With r²SCAN+rVV10, we obtain for the AgCdGaTe$_3$ (150) surface (C222$_1$) (remark: perhaps lowered by a distortion) a surface energy of 0.42 J/m².
With r2SCAN meta-GGA, we obtain for the (112) surface of SmFe2SiC (Cmcm) a surface energy of 1.65 J/m².
Calculations on the Fe$_7$Ni$_5$ (041) surface (Cmmm) with r2SCAN meta-GGA yield a surface energy of 2.47 J/m².
With r2SCAN meta-GGA, we obtain for the TiRhSi (101) surface (Pnma) a surface energy of 2.22 J/m².
With r2SCAN meta-GGA, we obtain for the Cu$_6$TaNbSe$_8$ (311) surface (F$\bar{4}$3m) (remark: may be polar) a surface energy of 0.61 J/m².
With r2SCAN meta-GGA, we obtain for the Ni$_5$Cu$_7$ (0001) surface (P$\bar{3}$m1) a surface energy of 1.56 J/m².
With r2SCAN meta-GGA, we obtain for the YRh$_3$P$_2$ (201) surface (C2/m) a surface energy of 1.67 J/m².
Calculations on the YInSe$_3$ (11$\bar{2}$0) surface (R3m) with r2SCAN meta-GGA yield a surface energy of 0.61 J/m².
With r2SCAN meta-GGA, we obtain for the Cu$_9$Al$_{27}$As$_{18}$Se$_{17}$S (010) surface (Pmm2) (remark: may be polar) a surface energy of 0.73 J/m².
With r2SCAN meta-GGA, we obtain for the A15 Ti$_3$Pd (321) surface a surface energy of 2.08 J/m².
With r²SCAN+rVV10, we obtain for the (100) surface of GeSi2Se6 (Ibam) a surface energy of 0.13 J/m².
With r²SCAN+rVV10, we obtain for the Na$_6$GaAs$_3$ (001) surface (P2$_1$/c) a surface energy of 0.42 J/m².
With r2SCAN meta-GGA, we obtain for the GdNiGa$_2$ (021) surface (Cmcm) a surface energy of 1.34 J/m².
Calculations on the K$_2$CuTaSe$_4$ (011) surface (Fddd) with r2SCAN meta-GGA yield a surface energy of 0.15 J/m².
With r2SCAN meta-GGA, we obtain for the La$_9$Al$_5$Se$_{21}$ (11$\bar{2}$0) surface (R3) a surface energy of 0.58 J/m².
With r²SCAN+rVV10, we obtain for the Zr$_4$GaP (201) surface (P4/mcc) a surface energy of 2.29 J/m².
With r2SCAN meta-GGA, we obtain for the Na$_2$NiF$_4$ (010) surface (Pbam) a surface energy of 0.69 J/m².
Calculations on the (001) surface of Cu2MgGeTe4 (I-42m) with r²SCAN+rVV10 (remark: may be polar) yield a surface energy of 0.91 J/m².
With r2SCAN meta-GGA, we obtain for the Fe$_{13}$Co$_3$ (101) surface (P4/mmm) a surface energy of 2.61 J/m².
With r2SCAN meta-GGA, we obtain for the Ag$_8$Ta$_3$Nb$_4$SbO$_{24}$ (100) surface (I4/mmm) a surface energy of 1.12 J/m².
With r²SCAN+rVV10, we obtain for the (10-1) surface of Tb6HgSe4 (C2/m) a surface energy of 0.84 J/m².
With r2SCAN meta-GGA, we obtain for the Y$_2$Co$_{15}$Ga$_2$ (10$\bar{1}$4) surface (R$\bar{3}$m) a surface energy of 2.07 J/m².
With r²SCAN+rVV10, we obtain for the (010) surface of Zr3CBi (Cmcm) a surface energy of 1.39 J/m².
Calculations on the C$_3$AsN$_3$F$_8$ (11$\bar{2}$) surface (C2/c) with r²SCAN+rVV10 yield a surface energy of 0.11 J/m².